Simulation summary

With rev-vdW-DF2 on r2SCAN+rVV10 geometries, we obtain for one triplet O2 molecule in SnO2 in the amorphous state (at one cell's bottleneck, in a ring of 6 Sn and 6 O atoms, centred 1.28 Å from the nearest atom of the undisturbed glass, closest contact O to O 2.15 Å) (remark: not checked against measurements; a learned potential made the glass; bonds of the glass change; the search can miss sites where the gas takes an electron or reacts; a lower path may be missing; the top is approximate, as no saddle converged) a permeation barrier (highest point on the lowest-barrier path through the glass, relative to the free gas) of 4.16 eV and a bottleneck energy of the easiest diffusion path through the glass, relative to the most stable site of 2.28 eV.
With rev-vdW-DF2 on r2SCAN+rVV10 geometries, we obtain for one triplet O2 molecule in HfAl2O5 in the amorphous state (in the limiting constriction of one cell, whose centre lies 1.74 Å from the nearest atom of the undistorted network, shortest contact 1.92 Å for O···Al) (remark: not checked against measurements; a learned potential made the glass; bonds of the glass change; the search can miss sites where the gas takes an electron or reacts; for the intact gas, which may also react with the glass; what the saddle joins is unconfirmed; the gas is partly an ion, which semilocal DFT favours; some of the gas's spin passes to the glass; one of the path's saddles is unconfirmed, so the barrier may be too low; a lower path may be missing; the top is approximate, as no saddle converged) a permeation barrier (highest point on the lowest-barrier path through the glass, relative to the free gas) of 4.19 eV and a bottleneck energy of the easiest diffusion path through the glass, relative to the most stable site of 3.93 eV.
With r2SCAN+rVV10, we obtain for one triplet O2 molecule in ZrO2 in the amorphous state (at one cell's bottleneck, in a ring of 5 Zr and 5 O atoms, centred 1.09 Å from the nearest atom of the undisturbed glass, closest contact O to O 2.15 Å) (remark: not checked against measurements; a learned potential made the glass; bonds of the glass change; the search can miss sites where the gas takes an electron or reacts; for the intact gas, which may also react with the glass; the gas is partly an ion, which semilocal DFT favours; some of the gas's spin passes to the glass; one of the path's saddles is unconfirmed, so the barrier may be too low; a lower path may be missing) a permeation barrier (highest point on the lowest-barrier path through the glass, relative to the free gas) of 5.07 eV, a bottleneck energy of the easiest diffusion path through the glass, relative to the most stable site of 4.48 eV and a zero-point energy (ZPE) correction to the energy barrier for permeation of 0.05 eV.